DFT results

trigonal strontium digermanide, (11-20) surface, thickness t = 10.3 Å / PET-OMat-S (machine-learned potential) / surface energy per unit area: 0.64 J m-2
Heusler Ru2FeSn, (110) surface, thickness t = 6.5 Å / DFT (PBEsol) / surface energy per unit area: 2.05 J m-2
K4HfCS6 (Imm2), (010) surface, 11.3 Å film / r2SCAN meta-GGA / surface energy per unit area: 0.23 J m-2
ThSi2 (I41/amd), (110) surface, 7.2 Å film / DFT (PBEsol) / surface energy per unit area: 1.15 J m-2
indium gallium arsenide (InGa2As3) (Imm2, no. 44), (100) surface, thickness t = 8.1 Å / DFT-LDA / surface energy per unit area: 0.72 J m-2
B11 TiAg (P4/nmm), (100) surface, 10.1 Å film / DFT (PBEsol) / surface energy per unit area: 1.84 J m-2
rock-salt NbC (Fm-3m), (001) surface, 9.0 Å film / r2SCAN meta-GGA (remark: doubtful: it includes the strain energy of another functional's geometry) / surface energy per unit area: 1.52 J m-2 [experiment: NbC (Fm-3m): mean surface energy 2.35 J/m²]
ordered Sc0.6In0.4N (C2/m, no. 12), (100) surface, thickness t = 14.0 Å / rev-vdW-DF2 (remark: doubtful: it includes the strain energy of another functional's geometry) / surface energy per unit area: 3.10 J m-2
gallium antimonide (I-4m2, no. 119), (100) surface, thickness t = 13.6 Å / DFT-LDA (remark: doubtful: it includes the strain energy of another functional's geometry) / surface energy per unit area: 0.56 J m-2
Ru-Co compound RuCo4 (C2/m, no. 12), (001) surface, thickness t = 15.8 Å / DFT (PBEsol) / surface energy per unit area: 3.14 J m-2
titanium tin oxide (TiSnO4) (Cmmm, no. 65), (100) surface, thickness t = 10.0 Å / DFT (PBE) / surface energy per unit area: 1.03 J m-2
Ni-Cu compound Ni2Cu5 (C2/m, no. 12), (100) surface, thickness t = 12.4 Å / vdW-DF-C09 / surface energy per unit area: 2.63 J m-2